When a perovskite BaZrO3 supercell of 8 formula units with 2 Zr replaced by Sc and 1 O removed (lowest arrangement found, stress-free, space group P4/mmm, pseudocubic axes a ≤ b ≤ c) is calculated with PBEsol on r2SCAN+rVV10 geometries (remark: not checked against measurements; its symmetry isn't settled), the mean Z*aa(Ba) is 2.67 e, the bb component of the Born effective charge tensor averaged over Ba sites is 2.67 e, the mean barium Born dynamical charge along c is 2.83 e, the mean Z*aa(Zr) is 5.93 e, the bb component of the Born effective charge tensor averaged over Zr sites is 5.93 e and the mean zirconium Born dynamical charge along c is 6.04 e.
We ran PBEsol on r2SCAN+rVV10 geometries on Mg/W-substituted BaTiO3 in the perovskite structure (1 Ti-site Mg and 1 Ti-site W per 8 f.u.) (lowest arrangement found, stress-free, space group Cm, pseudocubic axes a ≤ b ≤ c) (remark: not checked against measurements) and found that its mean Z*aa(Ba) is 2.79 e, its bb component of the Born effective charge tensor averaged over Ba sites is 2.79 e, its mean barium Born dynamical charge along c is 2.85 e, its mean Z*aa(Ti) is 6.07 e, its bb component of the Born effective charge tensor averaged over Ti sites is 6.07 e and its mean titanium Born dynamical charge along c is 5.96 e.
We ran PBEsol on r2SCAN+rVV10 geometries on a superlattice of alternating (001) layers of perovskite BaTiO3 and BaSnO3 (2 and 2 cation planes in turn, stress-free, space group Amm2, pseudocubic axes a ≤ b) (remark: not checked against measurements) and found that its mean Z*aa(Ba) is 2.80 e, its bb component of the Born effective charge tensor averaged over Ba sites is 2.80 e, its mean barium Born dynamical charge along c is 2.75 e, its mean Z*aa(Ti) is 5.49 e, its bb component of the Born effective charge tensor averaged over Ti sites is 5.49 e and its mean titanium Born dynamical charge along c is 5.87 e.